{"compound": "a-InGaZnO4 (low density, 5.53 g/cc)", "system": "O atom (bonded to 1 In, 1 Ga and 2 Zn; 3.82 Å from the defect) at interstitial H (charge -1; as H on metal; nearest metals Zn at 1.7 Å, Zn at 1.9 Å, Zn at 2.1 Å, Ga at 2.7 Å and Zn at 2.7 Å)", "method": "r2SCAN", "remark": "not checked against measurements; a learned potential made the glass; usually not the lowest form at this charge; without the cell's charged background, about 0.2 eV higher per unit of positive charge; with the core hole its sign may differ", "O 1s XPS binding energy shift (initial-state approximation) referenced to the mean of all O sites in the defect-free film [eV]": -0.21, "initial-state ΔBE(O 1s) vs. the same atom without the defect [eV]": -0.17}
{"compound": "a-InGaZnO (In:Ga:Zn = 3:1:2)", "system": "O atom (bonded to 2 In and 2 Zn; 3.40 Å from the defect) at interstitial H (charge -1; as H on metal; nearest metals In at 1.8 Å, In at 2.0 Å, In at 2.8 Å, In at 3.0 Å and In at 3.4 Å)", "method": "r2SCAN", "remark": "not checked against measurements; a learned potential made the glass; usually not the lowest form at this charge; includes a lasting rearrangement of the glass; without the cell's charged background, about 0.2 eV higher per unit of positive charge; with the core hole its sign may differ", "O 1s XPS binding energy shift (initial-state approximation) referenced to the mean of all O sites in the defect-free film [eV]": -0.13, "initial-state ΔBE(O 1s) vs. the same atom without the defect [eV]": -0.15}
{"compound": "am-In2O3", "system": "O atom (bonded to 4 In; 3.69 Å from the defect) at interstitial H (charge -1; as H on metal; nearest metals In at 1.9 Å, In at 1.9 Å, In at 2.7 Å, In at 2.7 Å and In at 3.4 Å)", "method": "r2SCAN", "remark": "not checked against measurements; a learned potential made the glass; usually not the lowest form at this charge; includes a lasting rearrangement of the glass; without the cell's charged background, about 0.2 eV higher per unit of positive charge; with the core hole its sign may differ", "O 1s XPS binding energy shift (initial-state approximation) referenced to the mean of all O sites in the defect-free film [eV]": 0.05, "initial-state ΔBE(O 1s) vs. the same atom without the defect [eV]": 0.11}
{"compound": "a-InGaZnO (In:Ga:Zn = 4:2:3)", "system": "O atom (bonded to 1 In and 3 Zn; 2.70 Å from the defect) at an O vacancy holding one H (charge +1; as H on metal; the missing O was bonded to 3 In and 1 Zn; nearest metals In at 1.9 Å, Zn at 2.0 Å, In at 2.5 Å, In at 3.1 Å and Zn at 3.5 Å)", "method": "r2SCAN", "remark": "not checked against measurements; a learned potential made the glass; without the cell's charged background, about 0.2 eV higher per unit of positive charge; with the core hole its sign may differ", "O 1s XPS binding energy shift (initial-state approximation) referenced to the mean of all O sites in the defect-free film [eV]": 0.38, "initial-state ΔBE(O 1s) vs. the same atom without the defect [eV]": 0.06}
{"compound": "GeO2/Ge(110)", "system": "model's only O atom bonded to one Ge and one H in the amorphous GeO2 in a stack", "method": "PBEsol on HSE06 geometries", "remark": "atoms' shifts narrowly missed their lab check; one small model of the interface", "initial-state ΔE_B(O 1s) relative to the mean E_B inside amorphous GeO2 [eV]": -0.52}
{"compound": "a-InGaZnO (In:Ga:Zn = 5:1:6)", "system": "O atom (bonded to 3 In and 1 Zn; 2.50 Å from the defect) at an O vacancy holding two H (charge 0; as two H on metals; the missing O was bonded to 1 In and 3 Zn; nearest metals Zn at 1.9 Å, Zn at 1.9 Å, In at 2.1 Å, Zn at 2.2 Å and In at 3.6 Å)", "method": "r2SCAN", "remark": "not checked against measurements; a learned potential made the glass; with the core hole its sign may differ", "O 1s XPS binding energy shift (initial-state approximation) referenced to the mean of all O sites in the defect-free film [eV]": -0.07, "initial-state ΔBE(O 1s) vs. the same atom without the defect [eV]": -0.21}
{"compound": "a-InGaZnO (In:Ga:Zn = 1:3:2)", "system": "O atom (bonded to 2 In, 1 Ga and 1 Zn; 3.68 Å from the defect) at interstitial H (charge +1; as a hydroxyl; nearest metals Zn at 2.5 Å, In at 2.5 Å, Ga at 2.5 Å, Zn at 2.6 Å and In at 2.7 Å)", "method": "r2SCAN", "remark": "not checked against measurements; a learned potential made the glass; without the cell's charged background, about 0.2 eV higher per unit of positive charge; with the core hole its sign may differ", "O 1s XPS binding energy shift (initial-state approximation) referenced to the mean of all O sites in the defect-free film [eV]": 0.51, "initial-state ΔBE(O 1s) vs. the same atom without the defect [eV]": 0.03}
{"compound": "amorphous In-Zn oxide (In:Zn = 1:2)", "system": "O atom (bonded to 2 In and 1 Zn; to 3 In and 1 Zn without the defect; 2.98 Å from the defect) at an O vacancy (charge 0; the missing O was bonded to 3 In and 1 Zn; nearest metals In at 1.2 Å, Zn at 2.1 Å, In at 2.3 Å, In at 3.1 Å and In at 3.2 Å)", "method": "r2SCAN", "remark": "not checked against measurements; a learned potential made the glass; the structure isn't a minimum in HSE06; with the core hole its sign may differ", "O 1s XPS binding energy shift (initial-state approximation) referenced to the mean of all O sites in the defect-free film [eV]": -0.23, "initial-state ΔBE(O 1s) vs. the same atom without the defect [eV]": -0.25}